First-principles data

1. a-InGaZnO₄ obtained at a quenching rate of 3 K ps⁻¹, O atom (bonded to 3 Ga at 1.83 to 1.99 Å), pristine structure from quench run 8: HSE06 on r2SCAN geometries (remark: such values missed their lab check; a learned potential made the glass) quadrupole coupling C_Q of ¹⁷O 5.65 MHz
2. amorphous In-Ga-Zn oxide (In:Ga:Zn = 1:3:2), O atom (bonded to 2 In and 2 Ga; 3.69 Å from the defect) at interstitial H (charge +1; as a hydroxyl; nearest metals Ga at 2.5 Å, Zn at 2.7 Å, In at 2.8 Å, Ga at 3.4 Å and Ga at 3.4 Å): r2SCAN (remark: such values missed their lab check; a learned potential made the glass) quadrupole coupling C_Q of ¹⁷O 1.35 MHz, field-gradient asymmetry η 0.83
3. amorphous In-Ga-Zn oxide (In:Ga:Zn = 2:1:1), O atom (bonded to 1 In and 2 Ga; 3.60 Å from the defect) at interstitial H (charge +1; as a hydroxyl; nearest metals Ga at 2.5 Å, In at 2.6 Å, In at 2.6 Å, Zn at 2.8 Å and In at 2.9 Å): r2SCAN (remark: such values missed their lab check; a learned potential made the glass) quadrupole coupling C_Q of ¹⁷O 5.00 MHz, field-gradient asymmetry η 0.44
4. amorphous Ga-Zn-O with Ga:Zn = 5:1, O atom (bonded to 1 Ga and 2 Zn; 3.41 Å from the defect) at interstitial H (charge -1; as H on metal; nearest metals Zn at 1.7 Å, Ga at 1.7 Å, Zn at 3.1 Å, Ga at 3.2 Å and Zn at 3.2 Å): r2SCAN (remark: such values missed their lab check; a learned potential made the glass; usually not the lowest form at this charge; includes a lasting rearrangement of the glass) quadrupole coupling C_Q of ¹⁷O 4.81 MHz, field-gradient asymmetry η 0.70
5. In-Ga-Zn oxide (amorphous, 3:1:2 metal atomic ratio), O atom (bonded to 4 In at 2.17 to 2.34 Å), pristine structure from quench run 4: r2SCAN (remark: such values missed their lab check; a learned potential made the glass) quadrupole coupling C_Q of ¹⁷O 2.22 MHz, field-gradient asymmetry η 0.62
6. amorphous In-Ga-Zn oxide (In:Ga:Zn = 5:1:6), O atom (bonded to 1 In and 3 Zn; 3.68 Å from the defect) at interstitial H (charge -1; as a hydroxyl; nearest metals In at 2.5 Å, In at 2.6 Å, Zn at 2.6 Å, Zn at 2.7 Å and In at 2.9 Å): HSE06 on r2SCAN geometries (remark: such values missed their lab check; a learned potential made the glass; it may ionize in a larger cell; metals trap two of the electrons, and in HSE06 such forms are almost never as stable as charge +1; includes a lasting rearrangement of the glass; the sign means little, as η is near 1) quadrupole coupling C_Q of ¹⁷O 3.29 MHz
7. amorphous Ga₂O₃, O atom (bonded to 3 Ga; 3.68 Å from the defect) at an O vacancy holding two H (charge 0; as two H on metals; the missing O was bonded to 3 Ga; nearest metals Ga at 1.7 Å, Ga at 1.9 Å, Ga at 2.1 Å, Ga at 2.9 Å and Ga at 3.2 Å): LAK on r2SCAN geometries (remark: such values missed their lab check; a learned potential made the glass) quadrupole coupling C_Q of ¹⁷O 5.50 MHz
8. amorphous In-Ga-Zn oxide (In:Ga:Zn = 1:3:6), O atom (bonded to 1 In and 2 Zn; 3.65 Å from the defect) at an O vacancy (charge +2; the missing O was bonded to 2 In, 1 Ga and 1 Zn; nearest metals In at 2.0 Å, Zn at 2.2 Å, Ga at 2.3 Å, In at 2.7 Å and Zn at 3.3 Å): HSE06 on r2SCAN geometries (remark: such values missed their lab check; a learned potential made the glass; includes a lasting rearrangement of the glass) quadrupole coupling C_Q of ¹⁷O 4.73 MHz
9. In-Ga-Zn oxide (amorphous, 10:1:1 metal atomic ratio), O atom (bonded to 4 In at 2.16 to 2.19 Å), pristine structure from quench run 1: HSE06 on r2SCAN geometries (remark: such values missed their lab check; a learned potential made the glass) quadrupole coupling C_Q of ¹⁷O -1.56 MHz
10. amorphous In-Zn-O with In:Zn = 2:1, O atom (bonded to 3 In and 1 Zn at 2.08 to 2.25 Å), pristine structure from quench run 2: HSE06 on r2SCAN geometries (remark: such values missed their lab check; a learned potential made the glass) quadrupole coupling C_Q of ¹⁷O -2.32 MHz
11. amorphous In-Ga-Zn oxide (In:Ga:Zn = 4:2:3), O atom (bonded to 1 In and 2 Zn; 3.66 Å from the defect) at an O vacancy (charge +2; the missing O was bonded to 3 In; nearest metals In at 2.3 Å, In at 2.4 Å, In at 2.7 Å, Ga at 3.0 Å and Zn at 3.1 Å): r2SCAN (remark: such values missed their lab check; a learned potential made the glass; includes a lasting rearrangement of the glass) quadrupole coupling C_Q of ¹⁷O 3.64 MHz, field-gradient asymmetry η 0.60
12. In-Ga-Zn oxide (amorphous, 2:2:1 metal atomic ratio), O atom (bonded to 1 In and 2 Ga at 1.82 to 2.11 Å), pristine structure from quench run 2: r2SCAN with semicore states (remark: such values missed their lab check; a learned potential made the glass) quadrupole coupling C_Q of ¹⁷O 4.74 MHz
13. amorphous Ga-Zn-O with Ga:Zn = 1:2, O atom (bonded to 1 Ga and 3 Zn at 1.93 to 2.03 Å), pristine structure from quench run 1: r2SCAN (remark: such values missed their lab check; a learned potential made the glass) quadrupole coupling C_Q of ¹⁷O 1.74 MHz, field-gradient asymmetry η 0.62
14. amorphous In₂O₃, O atom (bonded to 4 In at 2.12 to 2.22 Å) (the lower in coupling of 2 such), pristine structure from quench run 3: LAK on r2SCAN geometries (remark: such values missed their lab check; a learned potential made the glass) quadrupole coupling C_Q of ¹⁷O -2.38 MHz
15. In-Ga-Zn oxide (amorphous, 2:1:2 metal atomic ratio), O atom (bonded to 3 Zn; 2.78 Å from the defect) at interstitial H (charge -1; as a hydroxyl; nearest metals In at 2.6 Å, In at 2.6 Å, Zn at 2.7 Å, Zn at 2.8 Å and Zn at 3.0 Å): r2SCAN (remark: such values missed their lab check; a learned potential made the glass; it may ionize in a larger cell; metals trap two of the electrons, and in HSE06 such forms are almost never as stable as charge +1; includes a lasting rearrangement of the glass) quadrupole coupling C_Q of ¹⁷O 3.11 MHz, field-gradient asymmetry η 0.35
16. amorphous In-Ga oxide (In:Ga = 3:1), O atom (bonded to 2 In and 1 Ga; 2.52 Å from the defect) at interstitial H (charge -1; as H on metal; nearest metals In at 1.9 Å, In at 2.0 Å, Ga at 2.8 Å, Ga at 3.2 Å and In at 3.4 Å): LAK on r2SCAN geometries (remark: such values missed their lab check; a learned potential made the glass; usually not the lowest form at this charge) quadrupole coupling C_Q of ¹⁷O 4.70 MHz
17. In-Ga-Zn oxide (amorphous, 5:1:3 metal atomic ratio), O atom (bonded to 2 In and 1 Ga; to 2 In, 1 Ga and 1 Zn without the defect; 2.51 Å from the defect) at an O vacancy (charge +2; the missing O was bonded to 1 Ga and 2 Zn; nearest metals Zn at 2.4 Å, Ga at 2.5 Å, Zn at 2.7 Å, Zn at 3.0 Å and Zn at 3.4 Å): LAK on r2SCAN geometries (remark: such values missed their lab check; a learned potential made the glass; includes a lasting rearrangement of the glass; the sign means little, as η is near 1) quadrupole coupling C_Q of ¹⁷O -4.20 MHz
18. amorphous In-Ga-Zn oxide (In:Ga:Zn = 2:1:3), O atom (bonded to 1 In, 1 Ga and 2 Zn; 2.72 Å from the defect) at interstitial H (charge -1; as a hydroxyl; nearest metals Zn at 2.4 Å, Zn at 2.5 Å, In at 2.6 Å, In at 2.6 Å and In at 2.7 Å): HSE06 on r2SCAN geometries (remark: such values missed their lab check; a learned potential made the glass; metals trap two of the electrons, and in HSE06 such forms are almost never as stable as charge +1; includes a lasting rearrangement of the glass) quadrupole coupling C_Q of ¹⁷O 3.79 MHz
19. In-Ga-Zn oxide (amorphous, 1:1:4 metal atomic ratio), O atom (bonded to 2 Ga and 2 Zn; 3.02 Å from the defect) at an O vacancy holding one H (charge +1; as H on metal; the missing O was bonded to 1 In, 1 Ga and 2 Zn; nearest metals Ga at 1.9 Å, Zn at 2.0 Å, In at 2.5 Å, Zn at 2.6 Å and Zn at 3.3 Å): LAK on r2SCAN geometries (remark: such values missed their lab check; a learned potential made the glass) quadrupole coupling C_Q of ¹⁷O -2.08 MHz
20. In-Ga-Zn oxide (amorphous, 1:1:2 metal atomic ratio), O atom (bonded to 2 In and 1 Ga at 1.85 to 2.22 Å), pristine structure from quench run 6: LAK on r2SCAN geometries (remark: such values missed their lab check; a learned potential made the glass) quadrupole coupling C_Q of ¹⁷O 5.51 MHz
21. amorphous In-Zn-O with In:Zn = 1:1, O atom (bonded to 1 In and 4 Zn; 2.67 Å from the defect) at interstitial H (charge -1; as a hydroxyl; nearest metals Zn at 2.5 Å, Zn at 2.5 Å, Zn at 2.6 Å, In at 2.6 Å and In at 2.6 Å): r2SCAN (remark: such values missed their lab check; a learned potential made the glass; metals trap two of the electrons, and in HSE06 such forms are almost never as stable as charge +1) quadrupole coupling C_Q of ¹⁷O 3.23 MHz, field-gradient asymmetry η 0.58
22. amorphous In-Ga oxide (In:Ga = 1:1), O atom (bonded to 1 In and 3 Ga; 3.47 Å from the defect) at interstitial H (charge -1; as H on metal; nearest metals Ga at 1.6 Å, In at 1.8 Å, Ga at 3.3 Å, In at 3.3 Å and In at 3.5 Å): LAK on r2SCAN geometries (remark: such values missed their lab check; a learned potential made the glass; usually not the lowest form at this charge; includes a lasting rearrangement of the glass) quadrupole coupling C_Q of ¹⁷O 1.88 MHz
23. amorphous In-Ga oxide (In:Ga = 1:5), O atom (bonded to 3 Ga; 2.52 Å from the defect) at an O vacancy holding two H (charge +2; as one H on metal and a hydroxyl; the missing O was bonded to 3 Ga; nearest metals Ga at 2.0 Å, Ga at 2.2 Å, Ga at 2.6 Å, Ga at 3.2 Å and Ga at 3.4 Å): HSE06 on r2SCAN geometries (remark: such values missed their lab check; a learned potential made the glass) quadrupole coupling C_Q of ¹⁷O 5.87 MHz
24. amorphous In-Ga-O with In:Ga = 2:1, O atom (bonded to 2 In and 1 Ga at 1.81 to 2.12 Å), pristine structure from quench run 1: r2SCAN with semicore states (remark: such values missed their lab check; a learned potential made the glass) quadrupole coupling C_Q of ¹⁷O 5.39 MHz